Relaxed structures from a DFT study of AlClI2 adsorbed on Al-terminated Ni2Al3(10-11)

They can include metastable forms and reference structures, such as a clean host or a free molecule. Learned potentials proposed many of the starting structures, and made any amorphous part.

A slab (Al61ClI2Ni30), relaxed in rev-vdW-DF2 with the first 50 atoms held:
94
Lattice="11.7163 0 0 -5.5533 10.3166 0 0 0 27.5" pbc="T T F"
Al 5.361 1.13 6
Al 1.908 3.193 6
Al -1.546 5.256 6
Al 6.716 7.32 6
Al 3.262 9.383 6
Al 2.685 0.572 6.108
Al 8.154 1.882 6.054
Al -0.769 2.635 6.108
Al 4.7 3.946 6.054
Al 7.493 4.698 6.108
Al 1.246 6.009 6.054
Al 4.039 6.762 6.108
Al -2.208 8.072 6.054
Al 0.585 8.825 6.108
Al 6.055 10.136 6.054
Ni 9.837 0.777 7.418
Ni 6.383 2.841 7.418
Ni 2.929 4.904 7.418
Ni -0.524 6.967 7.418
Ni -3.978 9.031 7.418
Ni 7.162 0.221 7.528
Ni 3.708 2.284 7.528
Ni 0.254 4.348 7.528
Ni -3.2 6.411 7.528
Ni 5.063 8.474 7.528
Al 2.598 0.427 8.839
Al -0.856 2.49 8.839
Al 7.407 4.553 8.839
Al 3.953 6.617 8.839
Al 0.499 8.68 8.839
Al 5.391 1.179 8.892
Al 8.184 1.932 8.946
Al 1.937 3.243 8.892
Al 4.73 3.995 8.946
Al -1.517 5.306 8.892
Al 1.276 6.059 8.946
Al 6.746 7.369 8.892
Al -2.178 8.122 8.946
Al 3.292 9.433 8.892
Al 6.085 10.185 8.946
Ni 7.074 0.074 10.257
Ni 3.62 2.138 10.257
Ni 0.166 4.201 10.257
Ni -3.287 6.264 10.257
Ni 4.975 8.328 10.257
Ni 0.945 1.582 10.366
Ni 9.207 3.645 10.366
Ni 5.753 5.708 10.366
Ni 2.299 7.771 10.366
Ni -1.155 9.835 10.366
Al 8.095 1.811 11.643
Al -2.242 7.986 11.643
Al 6.006 10.053 11.642
Al 2.617 0.455 11.714
Al -0.84 2.52 11.714
Al 4.634 3.857 11.683
Al 7.416 4.575 11.711
Al 1.2 5.908 11.683
Al 3.976 6.655 11.749
Al 0.513 8.699 11.711
Al 5.422 1.22 11.762
Al 1.964 3.287 11.752
Al -1.495 5.353 11.762
Al 6.788 7.412 11.751
Al 3.31 9.49 11.751
Ni 0.828 1.386 13.198
Ni 9.098 3.462 13.199
Ni 5.652 5.534 13.185
Ni 2.194 7.599 13.185
Ni -1.264 9.652 13.199
Ni 9.882 0.884 13.256
Ni 6.404 2.943 13.281
Ni 2.979 4.986 13.285
Ni -0.444 7.034 13.281
Ni -3.905 9.12 13.256
Al 5.303 1.151 14.45
Al 7.966 1.613 14.411
Al 1.906 3.191 14.418
Al -1.5 5.215 14.45
Al 6.717 7.309 14.437
Al -2.355 7.779 14.411
Al 3.252 9.379 14.437
Al 5.874 9.833 14.406
Al 2.712 0.642 14.476
Al -0.72 2.692 14.476
Al 7.545 4.776 14.462
Al 0.629 8.908 14.462
Al 4.595 3.802 14.619
Al 1.17 5.849 14.619
Al 4.062 6.799 14.558
Al 3.916 6.554 17.072
I 4.894 4.014 17.38
I 1.215 6.212 17.38
Cl 4.611 7.717 18.718

A slab (Al61ClI2Ni30), relaxed in rev-vdW-DF2 with the first 50 atoms held:
94
Lattice="11.7163 0 0 -5.5533 10.3166 0 0 0 27.5" pbc="T T F"
Al 5.361 1.13 6
Al 1.908 3.193 6
Al -1.546 5.256 6
Al 6.716 7.32 6
Al 3.262 9.383 6
Al 2.685 0.572 6.108
Al 8.154 1.882 6.054
Al -0.769 2.635 6.108
Al 4.7 3.946 6.054
Al 7.493 4.698 6.108
Al 1.246 6.009 6.054
Al 4.039 6.762 6.108
Al -2.208 8.072 6.054
Al 0.585 8.825 6.108
Al 6.055 10.136 6.054
Ni 9.837 0.777 7.418
Ni 6.383 2.841 7.418
Ni 2.929 4.904 7.418
Ni -0.524 6.967 7.418
Ni -3.978 9.031 7.418
Ni 7.162 0.221 7.528
Ni 3.708 2.284 7.528
Ni 0.254 4.348 7.528
Ni -3.2 6.411 7.528
Ni 5.063 8.474 7.528
Al 2.598 0.427 8.839
Al -0.856 2.49 8.839
Al 7.407 4.553 8.839
Al 3.953 6.617 8.839
Al 0.499 8.68 8.839
Al 5.391 1.179 8.892
Al 8.184 1.932 8.946
Al 1.937 3.243 8.892
Al 4.73 3.995 8.946
Al -1.517 5.306 8.892
Al 1.276 6.059 8.946
Al 6.746 7.369 8.892
Al -2.178 8.122 8.946
Al 3.292 9.433 8.892
Al 6.085 10.185 8.946
Ni 7.074 0.074 10.257
Ni 3.62 2.138 10.257
Ni 0.166 4.201 10.257
Ni -3.287 6.264 10.257
Ni 4.975 8.328 10.257
Ni 0.945 1.582 10.366
Ni 9.207 3.645 10.366
Ni 5.753 5.708 10.366
Ni 2.299 7.771 10.366
Ni -1.155 9.835 10.366
Al 1.194 5.936 11.639
Al -2.258 7.984 11.643
Al 6.018 10.053 11.637
Al 2.625 0.466 11.741
Al 5.429 1.238 11.733
Al 8.105 1.802 11.651
Al -0.838 2.506 11.708
Al 1.952 3.315 11.726
Al 4.641 3.861 11.675
Al 7.419 4.572 11.709
Al 3.957 6.643 11.713
Al 0.523 8.72 11.739
Al -1.492 5.341 11.753
Al 6.77 7.407 11.768
Al 3.333 9.473 11.761
Ni 0.847 1.372 13.226
Ni 9.108 3.459 13.201
Ni 5.644 5.537 13.195
Ni -0.476 7.031 13.211
Ni 2.164 7.593 13.233
Ni -1.269 9.641 13.208
Ni 9.883 0.874 13.263
Ni 6.413 2.948 13.257
Ni 3.003 4.994 13.262
Ni -3.928 9.099 13.265
Al 5.333 1.135 14.396
Al 7.978 1.649 14.438
Al -0.685 2.724 14.448
Al 1.995 3.142 14.372
Al -1.559 5.247 14.448
Al 1.083 5.704 14.413
Al 3.167 9.414 14.445
Al 5.846 9.814 14.396
Al 7.527 4.734 14.471
Al 4.077 6.862 14.467
Al 6.735 7.284 14.472
Al -2.33 7.815 14.45
Al 2.667 0.534 14.597
Al 4.606 3.793 14.611
Al 0.532 8.786 14.607
Al 4.684 1.227 16.919
Cl 2.392 0.455 16.951
I -0.047 8.286 17.176
I 4.616 4.137 17.328

A slab (Al61ClI2Ni30), relaxed in rev-vdW-DF2 with the first 50 atoms held:
94
Lattice="11.7163 0 0 -5.5533 10.3166 0 0 0 27.5" pbc="T T F"
Al 5.361 1.13 6
Al 1.908 3.193 6
Al -1.546 5.256 6
Al 6.716 7.32 6
Al 3.262 9.383 6
Al 2.685 0.572 6.108
Al 8.154 1.882 6.054
Al -0.769 2.635 6.108
Al 4.7 3.946 6.054
Al 7.493 4.698 6.108
Al 1.246 6.009 6.054
Al 4.039 6.762 6.108
Al -2.208 8.072 6.054
Al 0.585 8.825 6.108
Al 6.055 10.136 6.054
Ni 9.837 0.777 7.418
Ni 6.383 2.841 7.418
Ni 2.929 4.904 7.418
Ni -0.524 6.967 7.418
Ni -3.978 9.031 7.418
Ni 7.162 0.221 7.528
Ni 3.708 2.284 7.528
Ni 0.254 4.348 7.528
Ni -3.2 6.411 7.528
Ni 5.063 8.474 7.528
Al 2.598 0.427 8.839
Al -0.856 2.49 8.839
Al 7.407 4.553 8.839
Al 3.953 6.617 8.839
Al 0.499 8.68 8.839
Al 5.391 1.179 8.892
Al 8.184 1.932 8.946
Al 1.937 3.243 8.892
Al 4.73 3.995 8.946
Al -1.517 5.306 8.892
Al 1.276 6.059 8.946
Al 6.746 7.369 8.892
Al -2.178 8.122 8.946
Al 3.292 9.433 8.892
Al 6.085 10.185 8.946
Ni 7.074 0.074 10.257
Ni 3.62 2.138 10.257
Ni 0.166 4.201 10.257
Ni -3.287 6.264 10.257
Ni 4.975 8.328 10.257
Ni 0.945 1.582 10.366
Ni 9.207 3.645 10.366
Ni 5.753 5.708 10.366
Ni 2.299 7.771 10.366
Ni -1.155 9.835 10.366
Al 8.105 1.799 11.642
Al 4.641 3.874 11.643
Al 6.02 10.051 11.644
Al 2.612 0.446 11.713
Al -0.836 2.52 11.716
Al 7.424 4.584 11.714
Al -1.489 5.354 11.743
Al 1.18 5.919 11.685
Al 3.961 6.636 11.71
Al -2.256 7.973 11.683
Al 0.52 8.714 11.744
Al 5.409 1.236 11.752
Al 1.968 3.285 11.765
Al 6.767 7.417 11.763
Al 3.333 9.474 11.754
Ni 0.834 1.402 13.2
Ni 9.089 3.446 13.197
Ni 5.648 5.525 13.193
Ni 2.202 7.597 13.18
Ni -1.262 9.665 13.188
Ni 9.91 0.865 13.259
Ni 6.426 2.946 13.256
Ni 2.945 5.014 13.299
Ni -0.475 7.049 13.275
Ni -3.893 9.098 13.29
Al 5.346 1.132 14.44
Al 7.969 1.575 14.405
Al 4.51 3.679 14.41
Al -1.55 5.254 14.402
Al 4.108 6.851 14.449
Al 3.265 9.371 14.443
Al 5.907 9.836 14.41
Al 2.726 0.663 14.462
Al -0.749 2.701 14.48
Al 1.838 3.225 14.454
Al 7.541 4.749 14.477
Al 6.778 7.272 14.452
Al 0.613 8.883 14.537
Al 1.136 5.888 14.631
Al -2.271 7.913 14.624
Cl 1.267 6.144 17.003
Al 0.56 8.381 17.005
I -2.137 8.15 17.403
I 1.649 9.482 18.997

A slab (Al61ClI2Ni30), relaxed in rev-vdW-DF2 with the first 50 atoms held:
94
Lattice="11.7163 0 0 -5.5533 10.3166 0 0 0 27.5" pbc="T T F"
Al 5.361 1.13 6
Al 1.908 3.193 6
Al -1.546 5.256 6
Al 6.716 7.32 6
Al 3.262 9.383 6
Al 2.685 0.572 6.108
Al 8.154 1.882 6.054
Al -0.769 2.635 6.108
Al 4.7 3.946 6.054
Al 7.493 4.698 6.108
Al 1.246 6.009 6.054
Al 4.039 6.762 6.108
Al -2.208 8.072 6.054
Al 0.585 8.825 6.108
Al 6.055 10.136 6.054
Ni 9.837 0.777 7.418
Ni 6.383 2.841 7.418
Ni 2.929 4.904 7.418
Ni -0.524 6.967 7.418
Ni -3.978 9.031 7.418
Ni 7.162 0.221 7.528
Ni 3.708 2.284 7.528
Ni 0.254 4.348 7.528
Ni -3.2 6.411 7.528
Ni 5.063 8.474 7.528
Al 2.598 0.427 8.839
Al -0.856 2.49 8.839
Al 7.407 4.553 8.839
Al 3.953 6.617 8.839
Al 0.499 8.68 8.839
Al 5.391 1.179 8.892
Al 8.184 1.932 8.946
Al 1.937 3.243 8.892
Al 4.73 3.995 8.946
Al -1.517 5.306 8.892
Al 1.276 6.059 8.946
Al 6.746 7.369 8.892
Al -2.178 8.122 8.946
Al 3.292 9.433 8.892
Al 6.085 10.185 8.946
Ni 7.074 0.074 10.257
Ni 3.62 2.138 10.257
Ni 0.166 4.201 10.257
Ni -3.287 6.264 10.257
Ni 4.975 8.328 10.257
Ni 0.945 1.582 10.366
Ni 9.207 3.645 10.366
Ni 5.753 5.708 10.366
Ni 2.299 7.771 10.366
Ni -1.155 9.835 10.366
Al 8.101 1.794 11.634
Al 4.66 3.861 11.633
Al 1.195 5.927 11.646
Al -2.256 7.992 11.643
Al 5.999 10.058 11.631
Al 2.605 0.449 11.706
Al -0.836 2.522 11.73
Al 7.425 4.585 11.732
Al 3.971 6.632 11.708
Al 0.51 8.7 11.714
Al 5.411 1.214 11.766
Al 1.978 3.283 11.754
Al -1.492 5.354 11.775
Al 6.763 7.426 11.751
Al 3.313 9.465 11.759
Ni 9.878 0.836 13.22
Ni 0.809 1.39 13.22
Ni 6.421 2.906 13.241
Ni 9.095 3.455 13.206
Ni 2.979 4.994 13.247
Ni 5.649 5.494 13.233
Ni 2.199 7.586 13.2
Ni -3.923 9.124 13.244
Ni -1.27 9.656 13.207
Ni -0.476 7.051 13.25
Al 2.724 0.68 14.449
Al 8.004 1.613 14.407
Al 1.809 3.223 14.434
Al 4.489 3.619 14.389
Al 1.098 5.773 14.44
Al 6.77 7.267 14.429
Al -2.362 7.806 14.43
Al 5.875 9.817 14.398
Al 5.371 1.093 14.471
Al -1.528 5.234 14.499
Al 4.107 6.837 14.456
Al 0.606 8.854 14.479
Al 3.236 9.369 14.462
Al -0.816 2.581 14.577
Al 7.485 4.653 14.572
Cl 7.357 4.344 16.921
Al -2.053 4.858 16.95
I -1.179 2.249 17.312
I -1.602 6.295 18.977

A slab (Al61ClI2Ni30), relaxed in rev-vdW-DF2 with the first 50 atoms held:
94
Lattice="11.7163 0 0 -5.5533 10.3166 0 0 0 27.5" pbc="T T F"
Al 5.361 1.13 6
Al 1.908 3.193 6
Al -1.546 5.256 6
Al 6.716 7.32 6
Al 3.262 9.383 6
Al 2.685 0.572 6.108
Al 8.154 1.882 6.054
Al -0.769 2.635 6.108
Al 4.7 3.946 6.054
Al 7.493 4.698 6.108
Al 1.246 6.009 6.054
Al 4.039 6.762 6.108
Al -2.208 8.072 6.054
Al 0.585 8.825 6.108
Al 6.055 10.136 6.054
Ni 9.837 0.777 7.418
Ni 6.383 2.841 7.418
Ni 2.929 4.904 7.418
Ni -0.524 6.967 7.418
Ni -3.978 9.031 7.418
Ni 7.162 0.221 7.528
Ni 3.708 2.284 7.528
Ni 0.254 4.348 7.528
Ni -3.2 6.411 7.528
Ni 5.063 8.474 7.528
Al 2.598 0.427 8.839
Al -0.856 2.49 8.839
Al 7.407 4.553 8.839
Al 3.953 6.617 8.839
Al 0.499 8.68 8.839
Al 5.391 1.179 8.892
Al 8.184 1.932 8.946
Al 1.937 3.243 8.892
Al 4.73 3.995 8.946
Al -1.517 5.306 8.892
Al 1.276 6.059 8.946
Al 6.746 7.369 8.892
Al -2.178 8.122 8.946
Al 3.292 9.433 8.892
Al 6.085 10.185 8.946
Ni 7.074 0.074 10.257
Ni 3.62 2.138 10.257
Ni 0.166 4.201 10.257
Ni -3.287 6.264 10.257
Ni 4.975 8.328 10.257
Ni 0.945 1.582 10.366
Ni 9.207 3.645 10.366
Ni 5.753 5.708 10.366
Ni 2.299 7.771 10.366
Ni -1.155 9.835 10.366
Al 8.099 1.794 11.645
Al 4.648 3.858 11.636
Al 1.194 5.933 11.641
Al 6.01 10.056 11.638
Al 2.607 0.449 11.706
Al -0.846 2.502 11.706
Al 7.422 4.587 11.725
Al 3.966 6.63 11.704
Al 6.758 7.434 11.736
Al -2.261 7.975 11.675
Al 0.512 8.693 11.712
Al 5.41 1.218 11.76
Al 1.96 3.282 11.776
Al -1.477 5.343 11.78
Al 3.317 9.469 11.773
Ni 0.825 1.394 13.206
Ni 6.426 2.907 13.231
Ni 9.082 3.472 13.193
Ni 5.647 5.501 13.197
Ni 2.208 7.587 13.199
Ni -1.258 9.662 13.184
Ni 9.896 0.847 13.277
Ni 2.976 4.999 13.266
Ni -0.498 7.063 13.27
Ni -3.9 9.118 13.253
Al 8.01 1.637 14.43
Al -0.745 2.721 14.449
Al 4.523 3.654 14.407
Al 1.063 5.749 14.409
Al 4.143 6.859 14.44
Al 6.845 7.231 14.385
Al 5.895 9.786 14.397
Al 2.726 0.652 14.46
Al 5.372 1.1 14.459
Al 1.867 3.195 14.476
Al -1.616 5.28 14.509
Al 0.614 8.852 14.475
Al 3.236 9.371 14.481
Al 7.458 4.646 14.582
Al -2.293 7.942 14.607
Al -1.907 5.4 17.035
I 7.263 4.324 17.323
I -2.131 8.146 17.362
Cl -0.784 4.715 18.72
